Simulation summary

Task: estimate the TPSS result for CrPd2Ni3P3 (Amm2).
Answer: total magnetic moment per atom 0.19 μB/atom